Calculated properties

r²SCAN+rVV10 predicts that the (111) surface of rock-salt LaP (Fm-3m) (ending in half a plane of P over La) has a mean tensile surface stress (τ11 + τ22)/2 of -0.8 N/m.